Simulation summary

transition-state theory on RPBE//r²SCAN+rVV10 run on bare GaP(110), etch step *GaCl2 + HCl(g) → *GaCl2-Cl + H (on 1 P), where Cl is shared with Ga (HCl splitting its H-Cl bond; once the site has reacted with 2 HCl), 1.25 nm² cell (remark: not checked against measurements) finished: log10 of the pseudo-first-order rate constant in s⁻¹ per free site, from the gas at 1 Torr and 25 °C = -1.5, log10 of the pseudo-first-order rate constant in s⁻¹ per free site, from the gas at 1 Torr and 250 °C = 0.2, log10 of the pseudo-first-order rate constant in s⁻¹ per free site, from the gas at 1 Torr and 600 °C = 1.3, log10 of the unimolecular rate constant in s⁻¹ at 25 °C, intermediate to transition state = -6.2, log10 of the unimolecular rate constant in s⁻¹ at 250 °C, intermediate to transition state = 2.0, log10 of the unimolecular rate constant in s⁻¹ at 600 °C, intermediate to transition state = 6.3
r2SCAN run on amorphous indium zinc oxide with an atomic In:Zn ratio of 1:2, O atom (bonded to 2 In and 2 Zn; 2.71 Å from the defect) at an O vacancy holding one H (charge -1; as H on metal; the missing O was bonded to 5 Zn; nearest metals Zn at 1.8 Å, Zn at 1.9 Å, Zn at 2.1 Å, Zn at 2.2 Å and Zn at 2.3 Å) (remark: not checked against measurements; a learned potential made the glass; it may ionize in a larger cell; metals trap two of the electrons, and in HSE06 such forms are almost never as stable as charge +1; without the cell's charged background, about 0.2 eV higher per unit of positive charge; with the core hole its sign may differ) finished: O 1s binding energy shift in the initial-state approximation, relative to the O mean in the pristine film = -0.26 eV, defect-induced initial-state shift in the O 1s binding energy of the same atom = -0.14 eV
LDA run on Sr-W co-doped m-Hf0.5Zr0.5O2 (P21/c), 3.12 cat% Sr and 3.12 cat% W, zero stress, one Hf15Zr15SrWO64 special quasirandom structure (SQS) (remark: not checked against measurements) finished: E − E_Pca2_1 = -35.5 meV per formula unit
LDA run on ZrSSe (Se-Zr-S from the bottom) on SnSe2 bilayer sliding from AbC AcB to AbC BaC stacking, registry given bottom first, anions in caps, strained to a shared lattice constant a (remark: not checked against measurements) finished: peak shear stress τ_max, sliding from the AbC BaC stacking = 443 MPa